{"compound": "amorphous In-Zn oxide (In:Zn = 5:1)", "system": "H atom (of a hydroxyl; nearest O at 0.972 and 2.27 Å; its O has In at 2.22 Å (which has 6 O), In at 2.29 Å (5 O), In at 2.40 Å (6 O)) at interstitial H (charge -1; as a hydroxyl; nearest metals Zn at 2.6 Å, In at 2.6 Å, In at 2.7 Å, In at 2.8 Å and In at 2.8 Å)", "method": "HSE06 on r2SCAN geometries", "remark": "such values missed their lab check, which had only other elements; a learned potential made the glass; it may ionize in a larger cell; metals trap two of the electrons, and in HSE06 such forms are almost never as stable as charge +1; includes a lasting rearrangement of the glass", "C_Q(²H) [MHz]": 0.280, "EFG asymmetry parameter η": 0.02}
{"compound": "amorphous Ga-Zn oxide (Ga:Zn = 5:1)", "system": "H atom (neighbours Ga at 1.55 Å (which has 4 O), Ga at 2.20 Å (3 O); nearest O at 2.56 and 2.61 Å) at an O vacancy holding one H (charge -1; as H on metal; the missing O was bonded to 3 Ga; nearest metals Ga at 1.9 Å, Ga at 2.0 Å, Ga at 2.5 Å, Ga at 2.9 Å and Zn at 3.0 Å)", "method": "LAK on r2SCAN geometries", "remark": "such values missed their lab check, which had only other elements; a learned potential made the glass; metals trap two of the electrons; includes a lasting rearrangement of the glass", "C_Q(²H) [MHz]": 0.085, "EFG asymmetry parameter η": 0.07}